compound & symmetry & method & bulk modulus [GPa] & experiment \\
\hline
Al7RhTi8N16 & P-1 & r2SCAN meta-GGA & 271 & - \\
CoTa$_4$C$_2$ & Cmcm & r2SCAN meta-GGA & 268 & - \\
cupric chromate (CuCrO$_4$) & Cmcm & r2SCAN+U+rVV10 & 87 & - \\
Ca3V5O12 & R-3c & r2SCAN+U & 134 & - \\
BaCu3O4 & Cmmm & r2SCAN+U & 88 & - \\
Fe$_2$W Laves phase & - & r2SCAN meta-GGA & 228 & - \\
TaTiSi & I4/mmm & r2SCAN meta-GGA & 183 & - \\
Nd$_5$Se$_2$S$_2$ & R$\bar{3}$m & r2SCAN meta-GGA & 68 & - \\
Ni$_4$Bi$_3$LaO$_{12}$ & P1 & r2SCAN+U & 136 & - \\
Ru$_{16}$Ca$_7$SiO$_{48}$ & Cm & r2SCAN meta-GGA & 104 & - \\
HgSrAs$_2$O$_7$ & P$\bar{1}$ & r2SCAN meta-GGA & 71 & - \\
cadmium diiodide (CdI$_2$) & I$\bar{4}$2d & r2SCAN+rVV10 & 12 & CdI2 (phase not stated): bulk modulus = 17.4 GPa \\